DFT results

C14 Laves phase Re$_{2}$Lu, cell and coordinates from the r²SCAN meta-GGA | DFT-HSE06 | product ρλ of resistivity and mean free path (constant mean free path, along a) 15.6 ×10⁻¹⁶ Ω m² | product ρλ of resistivity and mean free path (constant mean free path, along c) 10.9 ×10⁻¹⁶ Ω m² | product ρλ of resistivity and mean free path (constant mean free path, from the conductivity's mean over directions) 13.7 ×10⁻¹⁶ Ω m²
gaseous MoMe(CO)2, name: dicarbonyl(methyl)molybdenum | ωB97M-V//ωB97X-D3(BJ) | ground-state spin multiplicity 2
gas-phase ligand exchange between Si(OCH$_{3}$)$_{4}$ and BH$_{3}$ to form SiH(OCH$_{3}$)$_{3}$ and BH$_{2}$OCH$_{3}$ | PBE0-D3(BJ)//ωB97X-D3(BJ) (remark: not checked against measurements) | activation enthalpy at 298 K (from separated reactants, singlet path) -6.5 kJ/mol
Si(111), with one H on each top Si atom, etch step (*Si)GeHF2 + HF(g) + H2O(g) → *SiH + GeHF3(g) + H2O(g) (HF breaking the last Ge-Si back bond, with H2O as the proton's relay), 1.15 nm² cell | rev-vdW-DF2//r2SCAN+rVV10 (remark: not checked against measurements) | co-adsorption energy of both molecules before reaction (negative if bound) -0.87 eV | reaction energy (from the separated reactants to the separated products) 0.02 eV | reaction energy (from the separated reactants to the adsorbed products, before desorption) -0.33 eV | desorption energy of both gaseous products 0.34 eV
a-Ga$_{2}$O$_{3}$, O atom (neighbours Ga at 1.95 Å (which has 3 O), Ga at 1.97 Å (5 O), Ga at 2.00 Å (4 O), Ga at 2.10 Å (5 O); 2.22 Å from the defect) at an O vacancy (charge 0; the missing O was bonded to 3 Ga; nearest metals Ga at 1.6 Å, Ga at 1.6 Å, Ga at 1.9 Å, Ga at 3.4 Å and Ga at 3.5 Å) | r2SCAN ΔSCF (remark: not checked against measurements; a learned potential made the glass) | core-level O 1s binding-energy shift (relative to its element's mean in the defect-free film) 0.69 eV
Pd adatom on Pt(110) | transition-state theory on r2SCAN+rVV10 with PBEsol's prefactor (remark: this method missed its lab check on barriers; the slab's magnetism may be an artefact) | rate per path of hopping in the second easiest direction (25 °C) 1.6e-12 s⁻¹ | rate per path of hopping in the second easiest direction (100 °C) 1.2e-07 s⁻¹ | rate per path of hopping in the second easiest direction (250 °C) 0.043 s⁻¹ | rate per path of hopping in the second easiest direction (400 °C) 51 s⁻¹
amorphous InGaZnO4 (cooled at 3 K/ps), O atom (bonded to 1 In, 2 Ga and 1 Zn at 1.84 to 2.43 Å), defect-free, quenched sample 4 | HSE06 on r2SCAN geometries (remark: such values missed their lab check; a learned potential made the glass) | quadrupole coupling C_Q of ¹⁷O 3.69 MHz
a-InGaZnO (In:Ga:Zn = 2:1:1), O atom (bonded to 1 In, 1 Ga and 1 Zn; 2.56 Å from the defect) at interstitial H (charge -1; as H on metal; nearest metals Zn at 1.7 Å, Zn at 1.7 Å, In at 2.5 Å, Ga at 3.0 Å and Zn at 3.2 Å) | HSE06 on r2SCAN geometries (remark: such values missed their lab check; a learned potential made the glass; usually not the lowest form at this charge) | quadrupole coupling C_Q of ¹⁷O 5.42 MHz